Crystal, Symmetry, System, Theory, Remark, Result
Sn3Ge7Si6, "R3m, rhombohedral", "point defect Ge(i)^×, 48-atom supercell, elemental reference states", GGA-PBEsol, doubtful, formation enthalpy 2.05 eV
MgB2C2, "Pnnm, orthorhombic", "(001) surface plane, 9.7 Å slab", PBEsol+D3(BJ), -, ionization energy 5.10 eV
In3Au, -, "thin (100)-oriented layer, ~10 Å thick, outermost In replaced by Cu", GGA-PBEsol, "doubtful: the cells may differ in a second way, such as a distortion that only some of them made, so their differences needn't come from the stated change", WF 4.39 eV
Hf3Pt2NiAl3, P31m, "neutral Pt-on-Hf antisite, 27-atom cell, from the pure elements", MACE-MPA-0 (machine-learned potential), -, formation enthalpy 0.71 eV
MnCu2Zn6, C2/m, "(001) surface, 11.3 Å film", GGA-PBEsol, not the ground state, total magnetic moment per atom 0.33 μB/atom
baryte (BaSO4), -, "point defect Vac(S)^×, 48-atom supercell, elemental reference states", HSE, doubtful: it includes the strain energy of another functional's geometry, formation enthalpy 14.76 eV
V2Bi4O11, "P-1, triclinic", "point defect O(i)^×, 34-atom supercell, elemental reference states", optB88-vdW, doubtful: it includes the strain energy of another functional's geometry, formation enthalpy -0.02 eV
ZnBeS2, "Pna2_1, orthorhombic", "(100) surface plane, 15.5 Å slab", HSE, -, specific surface energy 0.49 J/m²
HgBa2S3, "Pnma, orthorhombic", "point defect P(S) (site 3 of 3), dopant: P, 8.33%", PBEsol+D3, -, total spin magnetic moment of the cell 1 Bohr magnetons; highest spin magnetic moment among all atomic sites 0.258 Bohr magnetons
MnCd2SbO6, "C2/m, monoclinic", "point defect In(Cd), 1/8 substitution", DD-RSH-CAM, not the ground state, calculated widest band gap in the vicinity of the Fermi level 1.895 eV; total spin magnetic moment of the cell 17 Bohr magnetons
In3Se2, "R-3m, rhombohedral", "point defect P(Se), 1/14 substitution", r²SCAN, -, electronic density of states near the Fermi level (within about 0.4 eV) 0.289 states/eV per atom
Al8P7As, Amm2, "neutral P vacancy (site 2 of 5), 32-atom cell", GGA-PBEsol, -, highest spin magnetic moment among all atomic sites 0.070 Bohr magnetons
Y6PtIn2, P-62m, "Ge substituting for In, 1 in 6", r2SCAN+SOC, -, substitution energy E_sub -0.56 eV
TiCuGe, "I4/mmm, tetragonal", "(100) surface plane, 10.8 Å slab", r2SCAN+SOC, -, electronic density of states near the Fermi level (within about 0.2 eV) 0.550 states/eV per atom
Zr4CN3, "P-1, triclinic", "point defect Cl(C), 1/4 substitution", HISS, -, electronic density of states near the Fermi level (within about 0.4 eV) 0.253 states/eV per atom
CaPtPdGa5, Imm2, -, OFR2, -, calculated band gap E_g 0.00 eV
AlTi4AsN2, "P-6m2, hexagonal", "point defect Vac(N)^×, 32-atom supercell, elemental reference states", GGA-PBEsol, -, formation enthalpy 4.73 eV
HfTiGa4Al6, I-42m, -, HSE, -, ΔH_f -0.23 eV/atom
InZn3CuS5, "P1, triclinic", "point defect Ga(In) (site 1 of 2), 1/4 substitution", GGA-PBEsol, -, substitution energy E_sub -0.34 eV
B2 PtAl, Pm-3m, -, r2SCAN+SOC, -, electronic density of states near the Fermi level (within about 0.4 eV) 0.330 states/eV per atom
AlGa3In3Sb7, "Cm, monoclinic", "point defect Sn(In) (site 2 of 3), 1/9 substitution", optB88-vdW, doubtful: it includes the strain energy of another functional's geometry, substitution energy E_sub 0.33 eV
filled skutterudite Pt4BaGe12, -, "point defect Zn(Pt), 1/8 substitution", GGA-PBEsol, doubtful, substitution energy E_sub 1.67 eV
TlCaSbCl6, "P312, trigonal", "(11-20) surface plane, 14.0 Å slab", HSEsol, -, calculated band gap E_g 3.97 eV
Nb, "Im-3m, cubic", "point defect Pt(Nb), 1/32 substitution", BLYP, doubtful: it includes the strain energy of another functional's geometry, substitution energy E_sub -1.71 eV
PtHf3Se8, "P-3m1, trigonal", -, HSE06+D3(BJ), -, calculated widest band gap in the vicinity of the Fermi level 0.738 eV; calculated highest occupied to lowest unoccupied eigenvalue gap 0.738 eV
CuSc4Te, "P2_1/m, monoclinic", "point defect I(Te), 1/4 substitution", GGA-PBEsol, -, electronic density of states near the Fermi level (within about 0.4 eV) 1.109 states/eV per atom
luzonite Cu3AsS4, -, "point defect Pb(As), 1/4 substitution", r2SCAN+SOC, -, electronic density of states near the Fermi level (within about 0.4 eV) 0.321 states/eV per atom
PdLi2Br6, "P-31m, trigonal", "point defect Vac(Br)^×, supercell of 27 atoms", r2SCAN+D3(BJ), -, mean outward relaxation of the nearest neighbours around the defect 0.149 angstrom; maximum displacement of a host atom from its unrelaxed position 0.195 angstrom
Ca8As5P, "I-4, tetragonal", "point defect As(i)^×, 28-atom supercell, elemental reference states", LDA, doubtful: it includes the strain energy of another functional's geometry, formation enthalpy -0.15 eV
Sn3Pt2S10, C2/m, "sheet, 1 layer", HSE06+D3(BJ), doubtful, electron band mass 0.59 m0
Au2CuIn2Sn, R3m, "neutral Cu-on-Au antisite (next to 1 Cu, 4 In and 3 Sn), 24-atom cell, from the pure elements", GGA-PBEsol, -, formation enthalpy 0.59 eV
NbI5, "P2_1/c, monoclinic", "point defect Se(I) (site 2 of 5), 1/20 substitution", r2SCAN+D3(BJ)+SOC, doubtful: it includes the strain energy of another functional's geometry, substitution energy E_sub 1.12 eV